Computed values

With DFT-PBEsol, we obtain for MgMn4Sn (F-43m, #216) a K0 of 190 GPa.
Calculations on Zr2CN (P3m1) with DFT-r2SCAN yield a ρ of 6.876 g/cm^3, a mean nearest-neighbour distance of 2.305 Å, a unit-cell edge length a of 3.291 Å, a length of lattice vector c of 16.11 Å and a Zr-site bond length averaged over the 6 nearest neighbours of 2.326 Å.
Calculations on AgHgPSe4 (Pc, #7) with DFT-PBEsol (remark: doubtful) yield a static dielectric constant κ of 16.0.
Calculations on hexagonal perovskite barium nickelate with DFT-r2SCAN (remark: without LO-TO splitting) yield a highest-frequency Γ mode without LO–TO splitting of 648 cm-1.